Simulation summary

We ran DFT-r2SCAN on rhombohedral BaPtZn2 (R-3m) and found that its magnitude of the Zn quadrupole coupling constant is 29.8 MHz and its highest ν_NQR(Zn) is 8.94 MHz.